Computed values

Task: estimate the a collision-limit estimate on ωB97M(2)//PBE0-D3(BJ) result for the gas-phase reaction ZrCl3(OEt) → ZrCl2(OEt) + Cl (remark: not checked against measurements).
Answer: log10 of an upper bound on the high-pressure rate constant in s⁻¹ (200 °C) -35.8, log10 of an upper bound on the high-pressure rate constant in s⁻¹ (300 °C) -26.4 and log10 of an upper bound on the high-pressure rate constant in s⁻¹ (400 °C) -19.9